Crystal  Symmetry  Case  experiment  Theory  Remark  Result
CaPt4P2  P4_2/mnm  -  -  r2SCAN meta-GGA  -  lattice constant a 7.832 Å; lattice constant c 3.690 Å
In5AlN5As  P1  gallium-on-indium substitution (site 3 of 5), 1 out of 10  -  r2SCAN meta-GGA  -  lattice constant a 3.509 Å; lattice constant b 6.187 Å; lattice constant c 9.535 Å; mean distance from the doped site to its 4 nearest neighbours 2.102 Å; change in volume per atom -2.053 %
Cu2Al2S3Se  C2  cobalt-on-copper substitution, 1 out of 8  -  r2SCAN meta-GGA  -  lattice constant a 11.86 Å; lattice constant b 5.366 Å; lattice constant c 5.385 Å; mean distance from the doped site to its 4 nearest neighbours 2.336 Å; change in volume per atom 0.018 %
Sc3ZnGa2  P-3m1  -  -  r2SCAN meta-GGA  -  lattice constant a 4.716 Å; lattice constant c 11.56 Å
Ge5Si7  P2  Ga substituting for Ge (site 1 of 3), 1 in 10  -  r2SCAN meta-GGA  -  lattice constant a 5.521 Å; lattice constant b 5.529 Å; lattice constant c 8.756 Å; mean distance from the doped site to its 4 nearest neighbours 2.413 Å; change in volume per atom 0.116 %
Sr2Ag2Ga  C2/c  -  -  r2SCAN meta-GGA  -  lattice constant a 10.35 Å; lattice constant b 6.095 Å; lattice constant c 8.629 Å; density 5.767 g/cm³; mean distance to the nearest neighbour 2.964 Å; β of the conventional cell 102.8 °
GaNbO4  Pnc2  -  -  HSE06 hybrid DFT  -  lattice constant a 4.911 Å; lattice constant b 4.644 Å; lattice constant c 5.579 Å; density 5.915 g/cm³; mean distance to the nearest neighbour 1.907 Å; shortest distance between two atoms 1.870 Å
InAlSb2  Pm  Sn substituting for In (site 3 of 3), 1 in 12  -  r2SCAN meta-GGA  -  lattice constant a 7.823 Å; lattice constant b 4.504 Å; lattice constant c 11.02 Å; mean distance from the doped site to its 4 nearest neighbours 2.873 Å; change in volume per atom 0.718 %
Au2CuSn4  C2/m  -  -  r2SCAN meta-GGA  -  lattice constant a 12.77 Å; lattice constant b 4.186 Å; lattice constant c 7.078 Å
MnZn2WO6  R3  -  -  HSE06 hybrid DFT  not the ground state  lattice constant a 5.241 Å; lattice constant c 14.04 Å
LiMn3S4F2  P-3m1  -  -  rVV10  -  lattice constant a 3.430 Å; lattice constant c 15.81 Å
CuMn5S8  I-4m2  cadmium-on-manganese substitution (4-fold site), 1 out of 10  -  DFT (PBEsol)  -  lattice constant a 6.816 Å; lattice constant c 9.626 Å; mean distance from the doped site to its 4 nearest neighbours 2.402 Å; change in volume per atom 3.059 %
zinc-blende ZnTe  -  gallium-on-zinc substitution, with 6.25% gallium  -  r2SCAN meta-GGA  -  lattice constant a 6.141 Å; mean distance from the doped site to its 4 nearest neighbours 2.776 Å; change in volume per atom 1.325 %
Cd3HgS3Se  Cm  aluminum-on-mercury substitution, 1 out of 4  -  r2SCAN meta-GGA  -  lattice constant a 15.42 Å; lattice constant b 4.248 Å; lattice constant c 7.212 Å; mean distance from the doped site to its 4 nearest neighbours 2.321 Å; change in volume per atom -0.972 %
MgAg2TeSe4  Imma  Cu substituting for Mg, 1 in 4  -  r2SCAN meta-GGA  -  lattice constant a 7.909 Å; lattice constant b 7.959 Å; lattice constant c 11.30 Å; mean distance from the doped site to its 6 nearest neighbours 2.699 Å; change in volume per atom -0.824 %
ScSnTe  P4/nmm  titanium-on-scandium substitution, 1 out of 8  -  r2SCAN meta-GGA  -  lattice constant a 4.081 Å; lattice constant c 8.953 Å; mean distance from the doped site to its 9 nearest neighbours 3.051 Å; change in volume per atom -1.708 %
Ti2Ni  Fd-3m  arsenic-on-nickel substitution, 1 out of 8  -  r2SCAN meta-GGA  -  lattice constant a 11.29 Å; mean distance from the doped site to its 12 nearest neighbours 2.759 Å; change in volume per atom 1.153 %
Ti4CSb2P  P-3m1  germanium-on-antimony substitution, 1 out of 8  -  r2SCAN meta-GGA  -  lattice constant a 3.383 Å; lattice constant c 13.08 Å; mean distance from the doped site to its 6 nearest neighbours 2.785 Å; change in volume per atom -1.336 %
CoNi3Al4  Pmmm  silver-on-nickel substitution (site 1 of 2), with 8.33% silver  -  r2SCAN meta-GGA  -  lattice constant a 2.892 Å; lattice constant b 4.059 Å; lattice constant c 8.132 Å; mean distance from the doped site to its 8 nearest neighbours 2.588 Å; change in volume per atom 2.860 %
Fe7Ir  P4/mmm  -  -  DFT (PBEsol)  -  lattice constant a 4.029 Å; lattice constant c 5.705 Å
Sc2PdZn5  P2_1/m  hafnium-on-scandium substitution (10-fold site), 1 out of 8  -  r2SCAN meta-GGA  -  lattice constant a 3.517 Å; lattice constant b 9.042 Å; lattice constant c 8.564 Å; mean distance from the doped site to its 10 nearest neighbours 2.837 Å; change in volume per atom -0.226 %
ε-FeSi-type NiSi  -  palladium-on-silicon substitution, 1 out of 16  -  r2SCAN meta-GGA  -  lattice constant a 4.474 Å; mean distance from the doped site to its 7 nearest neighbours 2.595 Å; change in volume per atom 0.638 %
ZrI2  -  S substituting for I (site 1 of 2) in a sheet, 1 in 24  -  HSE06 hybrid DFT  -  lattice constant a 3.745 Å; lattice constant b 6.869 Å; height between the outermost atoms 4.420 Å; mean distance from the doped site to its 3 nearest neighbours 2.523 Å; change in area per atom 0.138 %
Ta3W5C3N5  Pm  -  -  r2SCAN meta-GGA  -  lattice constant a 7.567 Å; lattice constant b 3.330 Å; lattice constant c 7.980 Å
Ag2In3Bi  Fmm2  -  -  r2SCAN meta-GGA  -  lattice constant a 5.806 Å; lattice constant b 9.818 Å; lattice constant c 9.999 Å
Cu2ZnSiSe4  Fmm2  -  Cu2ZnSiSe4 (wurtz-stannite, Pmn21): density 5.242 g/cm³ (300 K, X-ray)  DFT (PBEsol)  -  lattice constant a 7.784 Å; lattice constant b 7.789 Å; lattice constant c 10.98 Å; density 5.350 g/cm³; mean distance to the nearest neighbour 2.351 Å; mean distance from Si to its 4 nearest neighbours 2.318 Å
Zr4SnSe10  -  scandium-on-zirconium substitution (site 1 of 2) in a sheet, with 25% scandium  -  r2SCAN meta-GGA  -  lattice constant a 3.773 Å; lattice constant b 32.96 Å; height between the outermost atoms 3.612 Å; mean distance from the doped site to its 6 nearest neighbours 2.713 Å; change in area per atom -1.710 %
Ti6C2O  P4_2/mnm  boron-on-carbon substitution, with 25% boron  -  r2SCAN meta-GGA  -  lattice constant a 5.006 Å; lattice constant c 9.325 Å; mean distance from the doped site to its 6 nearest neighbours 2.167 Å; change in volume per atom 1.706 %
Ti3Pd3Ge2Si  -  slab model of the (10-10) surface, thickness: approx. 11 Å, indexing: ordered cell  -  DFT (PBEsol)  -  lattice constant a 3.644 Å; lattice constant b 6.525 Å; mean distance to the nearest neighbour 2.515 Å; height between the outermost atoms 9.847 Å
CdHg4Se3Te2  Imm2  -  -  r2SCAN meta-GGA  -  lattice constant a 4.496 Å; lattice constant b 4.497 Å; lattice constant c 31.43 Å; density 7.353 g/cm³; mean distance to the nearest neighbour 2.717 Å; shortest distance between two atoms 2.679 Å
K3YCl6  R-3  S substituting for Cl, 1 in 24  -  HSE06 hybrid DFT  -  lattice constant a 7.862 Å; lattice constant c 18.88 Å; mean distance from the doped site to its nearest neighbour 2.709 Å; change in volume per atom 0.494 %
Rh4Zn3Sb  I4/mmm  -  -  r2SCAN meta-GGA  -  lattice constant a 4.324 Å; lattice constant c 12.08 Å